Relaxed structures from a DFT study of Fe on Ga's site at the Ga core of the Lomer edge dislocation in GaAs (F-43m)

They can include metastable forms and reference structures, such as a clean host or a free molecule. Learned potentials proposed many of the starting structures, and made any amorphous part.

The defect in the dipole's cell (As280FeGa279, net moment 5 μB), relaxed in r2SCAN:
560
Lattice="19.9079 -20.1493 -2.0116 19.9108 20.1493 1.9971 0 0 16.0337" pbc="T T T"
Ga 19.949 -18.004 -0.007
As 22.042 -16.565 -0.008
As 18.072 -16.512 -0.008
Ga 24.431 -12.284 -0.009
Ga 20.439 -12.249 -0.008
Ga 16.545 -12.142 -0.006
Ga 12.63 -11.978 -0.005
As 26.51 -10.884 -0.01
As 18.531 -10.754 -0.007
As 22.452 -10.812 -0.009
As 10.615 -10.673 -0.005
As 14.638 -10.678 -0.006
Ga 8.635 -6.672 -0.005
Ga 12.598 -6.677 -0.004
Ga 16.503 -6.568 -0.005
Ga 20.368 -6.476 -0.008
Ga 24.378 -6.468 -0.01
Ga 28.468 -6.378 -0.011
Ga 32.582 -6.379 -0.012
As 10.619 -5.359 -0.007
As 6.728 -5.222 -0.004
As 14.507 -5.232 0.002
As 18.356 -5.037 -0.007
As 22.318 -5.027 -0.009
As 26.356 -4.975 -0.01
As 34.694 -4.976 -0.012
As 30.525 -4.855 -0.011
Ga 9.393 -1.24 -0.003
Ga 11.825 -1.23 0.016
Ga 5.552 -0.821 -0.002
Ga 15.677 -0.823 -0.007
Ga 1.54 -0.742 -0.001
Ga 19.69 -0.742 -0.008
Ga 23.727 -0.698 -0.009
Ga 37.323 -0.698 -0.014
Ga 27.818 -0.621 -0.01
Ga 33.232 -0.621 -0.012
As 19.553 -19.404 1.997
Ga 18.291 -15.096 1.997
Ga 22.257 -15.142 1.996
As 20.328 -13.673 1.996
As 24.345 -13.737 1.995
As 16.476 -13.519 1.998
Ga 18.532 -9.362 1.998
Ga 22.454 -9.367 1.995
Ga 26.5 -9.394 1.994
Ga 10.615 -9.332 2
Ga 14.627 -9.334 1.998
As 8.607 -8.015 1.999
As 12.623 -8.018 2
As 16.579 -7.936 2
As 20.471 -7.9 1.996
As 24.464 -7.929 1.994
As 28.511 -7.875 1.993
Ga 10.616 -4.031 2
Ga 6.844 -3.864 2.001
Ga 14.39 -3.864 2.001
Ga 18.161 -3.625 1.997
Ga 22.13 -3.596 1.995
Ga 26.221 -3.52 1.994
Ga 34.83 -3.52 1.992
Ga 30.526 -3.361 1.993
As 8.791 -2.514 2.001
As 12.441 -2.516 2.007
As 5.12 -2.214 2.002
As 16.111 -2.213 1.998
As 20.049 -2.148 1.997
As 24.058 -2.117 1.995
As 36.991 -2.118 1.99
As 28.223 -2.023 1.994
As 32.827 -2.024 1.992
Ga 8.181 1.91 2.002
Ga 13.049 1.912 1.999
Ga 4.052 2.098 2.003
Ga 17.179 2.098 1.997
Ga 21.191 2.146 1.996
Ga 25.129 2.205 1.996
Ga 35.923 2.206 1.99
Ga 28.793 2.681 1.993
Ga 32.259 2.681 1.992
As 10.615 3.107 2
As 6.239 3.468 2.002
As 14.992 3.468 1.998
As 19.097 3.584 1.997
As 23.068 3.637 1.996
As 26.77 3.932 1.994
As 34.282 3.933 1.992
As 30.526 4.278 1.993
Ga 8.6 7.718 2.001
Ga 12.633 7.718 1.999
Ga 16.71 7.865 1.998
Ga 20.703 7.899 1.996
Ga 24.597 8.008 1.995
Ga 28.511 8.171 1.993
As 10.616 9.243 2
As 14.63 9.265 1.999
As 18.689 9.336 1.998
As 22.61 9.396 1.995
As 26.504 9.472 1.994
Ga 24.645 13.586 1.995
Ga 16.765 13.68 1.999
Ga 20.775 13.674 1.997
As 18.824 15.122 1.997
As 22.787 15.112 1.996
Ga 19.949 -18.004 4.001
As 22.042 -16.565 4
As 18.072 -16.512 4.001
Ga 20.44 -12.251 4.001
Ga 24.431 -12.284 3.999
Ga 16.545 -12.142 4.002
Ga 12.63 -11.978 4.003
As 26.511 -10.884 3.998
As 18.532 -10.756 4.002
As 22.453 -10.812 3.999
As 10.614 -10.674 4.004
As 14.638 -10.679 4.003
Ga 8.632 -6.675 4.005
Ga 12.598 -6.676 4.003
Ga 16.499 -6.565 4.002
Ga 20.368 -6.476 4
Ga 24.377 -6.469 3.999
Ga 28.468 -6.378 3.998
Ga 32.582 -6.379 3.997
As 10.615 -5.364 4.004
As 6.727 -5.225 4.005
As 14.505 -5.227 4.003
As 18.356 -5.037 4.001
As 22.318 -5.027 4
As 26.356 -4.975 3.998
As 34.694 -4.976 3.996
As 30.525 -4.855 3.997
Ga 9.398 -1.237 4.004
Ga 11.832 -1.234 4.004
Ga 5.552 -0.822 4.007
Ga 15.678 -0.822 4.002
Ga 1.54 -0.743 4.008
Ga 19.691 -0.742 4.001
Ga 23.727 -0.698 3.999
Ga 37.323 -0.698 3.995
Ga 27.819 -0.621 3.998
Ga 33.232 -0.621 3.996
As 7.748 0.529 4.006
As 13.482 0.531 4.003
As 3.676 0.695 4.008
As 17.554 0.695 4.001
As 21.586 0.745 4
As 25.622 0.817 4
As 35.429 0.818 3.994
As 29.282 1.343 3.998
As 31.77 1.344 3.997
Ga 10.616 4.633 4.004
Ga 6.401 4.91 4.006
Ga 14.83 4.911 4.003
Ga 18.884 5.008 4.001
Ga 22.851 5.053 4
Ga 26.68 5.305 3.998
Ga 34.372 5.306 3.996
Ga 30.526 5.578 3.997
As 8.581 6.214 4.005
As 12.651 6.214 4.004
As 16.795 6.412 4.002
As 20.813 6.476 4.001
As 24.665 6.631 3.999
As 28.516 6.837 3.998
As 32.535 6.837 3.996
Ga 10.617 10.747 4.004
Ga 14.642 10.755 4.003
Ga 18.688 10.782 4.002
Ga 22.612 10.789 4
Ga 26.516 10.818 3.998
As 16.678 12.22 4.003
As 20.671 12.25 4.001
As 24.564 12.217 3.999
As 12.63 12.274 4.004
Ga 22.982 16.524 4.001
Ga 19.012 16.553 4.002
As 21.093 18.001 4.001
As 19.553 -19.404 6.005
Ga 18.291 -15.096 6.005
Ga 22.257 -15.142 6.005
As 20.328 -13.673 6.005
As 24.345 -13.737 6.003
As 16.476 -13.519 6.007
Ga 18.532 -9.362 6.005
Ga 22.454 -9.367 6.003
Ga 26.5 -9.394 6.002
Ga 10.615 -9.332 6.008
Ga 14.627 -9.334 6.007
As 8.607 -8.015 6.011
As 12.624 -8.018 6.007
As 16.579 -7.936 6.005
As 20.471 -7.9 6.005
As 24.464 -7.929 6.003
As 28.511 -7.875 6.002
Ga 10.616 -4.031 6.008
Ga 6.844 -3.864 6.009
Ga 14.39 -3.864 6.006
Ga 18.161 -3.625 6.005
Ga 22.13 -3.596 6.004
Ga 26.221 -3.52 6.002
Ga 34.83 -3.52 6
Ga 30.526 -3.361 6.001
As 8.791 -2.514 6.007
As 12.441 -2.516 6.002
As 5.12 -2.214 6.011
As 16.112 -2.213 6.006
As 20.049 -2.148 6.005
As 24.058 -2.117 6.004
As 36.991 -2.118 5.999
As 28.223 -2.023 6.002
As 32.827 -2.024 6
Ga 8.181 1.91 6.01
Ga 13.049 1.912 6.007
Ga 4.052 2.098 6.012
Ga 17.179 2.098 6.005
Ga 21.191 2.146 6.005
Ga 25.129 2.205 6.004
Ga 35.923 2.206 5.999
Ga 28.793 2.681 6.002
Ga 32.259 2.682 6.001
As 10.615 3.108 6.009
As 6.239 3.468 6.01
As 14.992 3.468 6.007
As 19.097 3.584 6.006
As 23.068 3.637 6.005
As 26.77 3.932 6.002
As 34.282 3.933 6
As 30.526 4.278 6.001
Ga 8.6 7.718 6.009
Ga 12.633 7.718 6.008
Ga 16.71 7.865 6.007
Ga 20.703 7.899 6.005
Ga 24.597 8.009 6.003
Ga 28.51 8.17 6.002
As 10.616 9.243 6.008
As 14.63 9.265 6.007
As 18.689 9.336 6.006
As 22.61 9.395 6.004
As 26.504 9.472 6.003
Ga 24.644 13.585 6.003
Ga 16.765 13.68 6.007
Ga 20.774 13.673 6.006
As 18.823 15.122 6.006
As 22.786 15.112 6.005
Ga 19.949 -18.004 8.01
As 22.042 -16.566 8.008
As 18.072 -16.512 8.009
Ga 24.431 -12.284 8.007
Ga 20.439 -12.25 8.009
Ga 16.545 -12.142 8.011
Ga 12.63 -11.978 8.012
As 26.51 -10.884 8.007
As 18.531 -10.754 8.011
As 22.453 -10.812 8.008
As 10.615 -10.673 8.013
As 14.638 -10.679 8.011
Ga 8.635 -6.672 8.015
Ga 12.598 -6.677 8.011
Ga 16.503 -6.568 8.009
Ga 20.368 -6.476 8.009
Ga 24.377 -6.469 8.007
Ga 28.468 -6.378 8.006
Ga 32.582 -6.379 8.005
As 10.619 -5.359 8.016
As 6.729 -5.222 8.015
As 14.507 -5.232 8.005
As 18.356 -5.037 8.009
As 22.318 -5.027 8.008
As 26.356 -4.975 8.007
As 34.694 -4.976 8.005
As 30.525 -4.855 8.006
Ga 9.393 -1.24 8.011
Ga 11.826 -1.23 7.993
Ga 5.552 -0.821 8.015
Ga 15.678 -0.822 8.011
Ga 1.54 -0.742 8.016
Ga 19.691 -0.742 8.009
Ga 23.727 -0.698 8.008
Ga 37.323 -0.698 8.003
Ga 27.818 -0.621 8.007
Ga 33.232 -0.621 8.005
As 7.748 0.53 8.014
As 13.481 0.53 8.011
As 3.676 0.695 8.016
As 17.553 0.695 8.009
As 21.585 0.745 8.009
As 25.622 0.817 8.008
As 35.429 0.818 8.003
As 29.282 1.343 8.006
As 31.77 1.344 8.005
Ga 10.615 4.634 8.013
Ga 6.401 4.91 8.015
Ga 14.83 4.91 8.011
Ga 18.884 5.007 8.01
Ga 22.851 5.053 8.009
Ga 26.679 5.305 8.007
Ga 34.372 5.306 8.004
Ga 30.526 5.578 8.006
As 8.58 6.214 8.013
As 12.651 6.213 8.012
As 16.795 6.411 8.011
As 20.813 6.476 8.01
As 24.665 6.631 8.007
As 28.516 6.837 8.007
As 32.535 6.837 8.005
Ga 10.617 10.747 8.013
Ga 14.642 10.755 8.012
Ga 18.688 10.782 8.011
Ga 22.612 10.789 8.008
Ga 26.516 10.818 8.008
As 16.678 12.22 8.011
As 20.671 12.25 8.01
As 24.564 12.217 8.008
As 12.63 12.274 8.012
Ga 22.982 16.524 8.009
Ga 19.012 16.553 8.01
As 21.093 18.001 8.009
As 19.553 -19.405 10.014
Ga 18.291 -15.096 10.014
Ga 22.256 -15.142 10.013
As 20.328 -13.673 10.013
As 24.345 -13.737 10.012
As 16.476 -13.519 10.015
Ga 18.53 -9.36 10.015
Ga 22.454 -9.367 10.012
Ga 26.5 -9.394 10.011
Ga 10.615 -9.331 10.018
Ga 14.627 -9.333 10.015
As 8.607 -8.014 10.019
As 12.625 -8.017 10.016
As 16.578 -7.932 10.016
As 20.47 -7.899 10.013
As 24.463 -7.929 10.011
As 28.511 -7.875 10.01
Ga 10.614 -4.022 10.022
Ga 6.849 -3.855 10.016
Ga 14.387 -3.87 10.004
Ga 18.157 -3.625 10.013
Ga 22.128 -3.596 10.012
Ga 26.22 -3.519 10.011
Ga 34.83 -3.52 10.009
Ga 30.525 -3.361 10.01
As 8.796 -2.501 10.023
As 12.447 -2.5 10.005
As 5.12 -2.211 10.02
As 16.106 -2.214 10.015
As 20.046 -2.148 10.014
As 24.057 -2.118 10.012
As 36.991 -2.118 10.007
As 28.222 -2.023 10.011
As 32.827 -2.023 10.009
Ga 8.178 1.908 10.022
Ga 13.041 1.909 10.015
Ga 4.053 2.098 10.021
Ga 17.176 2.096 10.015
Ga 21.19 2.146 10.013
Ga 25.128 2.205 10.013
Ga 35.923 2.206 10.007
Ga 28.792 2.681 10.01
Ga 32.259 2.681 10.009
As 10.613 3.108 10.016
As 6.238 3.468 10.018
As 14.989 3.465 10.014
As 19.095 3.582 10.015
As 23.067 3.637 10.013
As 26.769 3.932 10.011
As 34.281 3.933 10.009
As 30.526 4.278 10.01
Ga 8.599 7.718 10.018
Ga 12.633 7.718 10.017
Ga 16.71 7.864 10.016
Ga 20.703 7.899 10.014
Ga 24.597 8.008 10.012
Ga 28.511 8.171 10.011
As 10.616 9.243 10.017
As 14.63 9.265 10.016
As 18.688 9.336 10.015
As 22.61 9.396 10.013
As 26.504 9.472 10.012
Ga 24.646 13.587 10.012
Ga 16.765 13.68 10.016
Ga 20.775 13.674 10.014
As 18.824 15.122 10.014
As 22.787 15.112 10.013
Ga 19.949 -18.004 12.018
As 22.042 -16.565 12.017
As 18.072 -16.512 12.018
Ga 24.431 -12.284 12.016
Ga 20.439 -12.25 12.017
Ga 16.545 -12.142 12.019
Ga 12.631 -11.978 12.02
As 26.51 -10.884 12.015
As 18.531 -10.754 12.019
As 22.453 -10.812 12.016
As 10.615 -10.674 12.021
As 14.638 -10.678 12.019
Ga 8.634 -6.67 12.022
Ga 12.602 -6.675 12.02
Ga 16.495 -6.56 12.019
Ga 20.367 -6.475 12.017
Ga 24.377 -6.468 12.015
Ga 28.468 -6.378 12.014
Ga 32.582 -6.379 12.013
As 10.621 -5.36 12.021
As 6.73 -5.216 12.022
As 14.502 -5.217 12.02
As 18.354 -5.036 12.018
As 22.317 -5.027 12.017
As 26.356 -4.975 12.015
As 34.694 -4.976 12.013
As 30.525 -4.855 12.014
Fe 11.944 -1.318 12.021
Ga 9.459 -1.208 12.021
Ga 5.556 -0.82 12.024
Ga 15.667 -0.82 12.019
Ga 1.54 -0.742 12.025
Ga 19.69 -0.742 12.018
Ga 23.726 -0.698 12.016
Ga 37.323 -0.698 12.011
Ga 27.818 -0.621 12.015
Ga 33.232 -0.621 12.013
As 7.752 0.523 12.023
As 13.469 0.525 12.019
As 3.677 0.694 12.025
As 17.551 0.691 12.018
As 21.585 0.744 12.017
As 25.622 0.817 12.017
As 35.429 0.818 12.011
As 29.282 1.343 12.014
As 31.77 1.344 12.013
Ga 10.615 4.633 12.021
Ga 6.401 4.91 12.023
Ga 14.829 4.907 12.02
Ga 18.883 5.007 12.018
Ga 22.85 5.053 12.017
Ga 26.679 5.305 12.015
Ga 34.372 5.306 12.013
Ga 30.526 5.578 12.014
As 8.58 6.214 12.022
As 12.651 6.213 12.021
As 16.793 6.41 12.019
As 20.813 6.476 12.018
As 24.665 6.63 12.016
As 28.516 6.836 12.015
As 32.535 6.837 12.013
Ga 10.617 10.747 12.021
Ga 14.642 10.755 12.02
Ga 18.688 10.782 12.019
Ga 22.613 10.79 12.017
Ga 26.516 10.818 12.016
As 16.678 12.22 12.02
As 20.671 12.25 12.018
As 24.565 12.218 12.017
As 12.63 12.274 12.021
Ga 22.983 16.525 12.018
Ga 19.012 16.554 12.019
As 21.093 18.002 12.018
As 19.553 -19.404 14.022
Ga 18.291 -15.096 14.022
Ga 22.257 -15.142 14.021
As 20.328 -13.673 14.021
As 24.345 -13.737 14.02
As 16.476 -13.519 14.023
Ga 18.53 -9.36 14.022
Ga 22.454 -9.367 14.02
Ga 26.5 -9.394 14.019
Ga 10.615 -9.331 14.024
Ga 14.627 -9.333 14.024
As 8.607 -8.014 14.025
As 12.624 -8.017 14.024
As 16.578 -7.932 14.022
As 20.47 -7.899 14.021
As 24.463 -7.929 14.019
As 28.511 -7.875 14.019
Ga 10.613 -4.022 14.019
Ga 6.848 -3.856 14.028
Ga 14.387 -3.87 14.037
Ga 18.157 -3.625 14.022
Ga 22.128 -3.596 14.021
Ga 26.22 -3.519 14.019
Ga 34.83 -3.52 14.017
Ga 30.525 -3.361 14.018
As 8.796 -2.501 14.019
As 12.446 -2.5 14.038
As 5.12 -2.211 14.027
As 16.106 -2.214 14.022
As 20.046 -2.148 14.022
As 24.057 -2.118 14.02
As 36.991 -2.118 14.016
As 28.222 -2.023 14.019
As 32.827 -2.024 14.017
Ga 8.178 1.908 14.024
Ga 13.041 1.909 14.023
Ga 4.052 2.098 14.028
Ga 17.176 2.097 14.021
Ga 21.19 2.146 14.021
Ga 25.128 2.205 14.021
Ga 35.923 2.206 14.015
Ga 28.793 2.681 14.019
Ga 32.259 2.681 14.017
As 10.613 3.108 14.026
As 6.238 3.468 14.027
As 14.989 3.465 14.025
As 19.095 3.582 14.022
As 23.067 3.636 14.021
As 26.769 3.932 14.019
As 34.281 3.933 14.017
As 30.526 4.278 14.018
Ga 8.599 7.718 14.026
Ga 12.633 7.718 14.025
Ga 16.71 7.864 14.023
Ga 20.703 7.899 14.022
Ga 24.597 8.008 14.02
Ga 28.511 8.171 14.019
As 10.616 9.243 14.025
As 14.63 9.265 14.024
As 18.688 9.336 14.023
As 22.61 9.396 14.021
As 26.504 9.472 14.02
Ga 24.648 13.589 14.02
Ga 16.765 13.68 14.024
Ga 20.775 13.674 14.022
As 18.824 15.122 14.023
As 22.787 15.113 14.021
As 7.748 0.53 16.031
As 13.481 0.53 16.028
As 3.676 0.695 16.033
As 17.553 0.695 16.026
As 21.585 0.745 16.025
As 25.622 0.817 16.025
As 35.429 0.818 16.02
As 29.282 1.343 16.023
As 31.77 1.344 16.022
Ga 10.615 4.634 16.029
Ga 6.401 4.91 16.031
Ga 14.83 4.91 16.027
Ga 18.884 5.007 16.026
Ga 22.851 5.053 16.025
Ga 26.68 5.305 16.024
Ga 34.372 5.306 16.021
Ga 30.526 5.578 16.022
As 8.58 6.214 16.03
As 12.651 6.213 16.029
As 16.795 6.411 16.028
As 20.813 6.476 16.026
As 24.665 6.63 16.024
As 28.516 6.836 16.023
As 32.535 6.837 16.021
Ga 10.617 10.747 16.03
Ga 14.642 10.755 16.028
Ga 18.688 10.782 16.027
Ga 22.613 10.79 16.024
Ga 26.516 10.818 16.024
As 16.678 12.22 16.028
As 20.671 12.25 16.026
As 24.565 12.218 16.023
As 12.63 12.274 16.029
Ga 22.982 16.525 16.026
Ga 19.012 16.554 16.027
As 21.093 18.001 16.026
